DFT results

Within GGA-PBEsol, Li3CaMnN3 in R-3, #148 is found to have a total magnetic moment per atom of 0.00 μB per atom.
Within GGA-PBEsol, W2Mn3Si in P63/mmc (spins alternating (0001) planes) is found to have a total magnetic moment per atom of 0.00 μB per atom.
Within GGA-PBE, LaNi2BO6 in R32, #155 is found to have a total magnetic moment per atom of 0.20 μB per atom.
K2Co3O4 in C2/c was studied in r²SCAN, where its total magnetic moment per atom equals 0.00 μB per atom.